Simulation summary

C3H9ClOPdS (P21/c) | r2SCAN+rVV10 | electron effective mass along an axis tilted 2 degrees from [101]: 5.7 m₀ | electron effective mass along the b axis: 12 m₀ | electron effective mass along an axis tilted 13 degrees from [10−1]: 15 m₀
Zn2LaGeN (Cmcm) | r²SCAN | 11 component of the elastic stiffness tensor in Voigt notation: 199 GPa | 12 component of the elastic stiffness tensor in Voigt notation: 47.3 GPa | 13 component of the elastic stiffness tensor in Voigt notation: 81.1 GPa | 22 component of the elastic stiffness tensor in Voigt notation: 179 GPa | 23 component of the elastic stiffness tensor in Voigt notation: 67.5 GPa | 33 component of the elastic stiffness tensor in Voigt notation: 148 GPa
ScPaV2O8 (I-4) | r²SCAN | hole effective density of states (Nv) at 300 K: 4.9e+19 per cm³ | valence-band separation Ev1 − Ev2 within the VBM spin channel: 0.31 eV | separation of the valence-band edges of the two spin channels: 2.43 eV
Zr3PbRb2O8 (R3m) | r²SCAN | atomic volume: 17.9 Å³/atom
NaGdSe2O8 (P-1) | r²SCAN | electron effective mass: 5.20 m₀
IrRhV2 (P4/mmm) | r²SCAN | ΔHf: -0.48 eV/atom
ZrAl2Ge2 (Cmcm) | r²SCAN | reflectance (λ = 450 nm): 63 % | reflectance (λ = 550 nm): 61 % | reflectance (λ = 633 nm): 60 % | reflectance (λ = 650 nm): 59 %
Rh6NiV (I4/mmm) | r²SCAN | bulk modulus: 271 GPa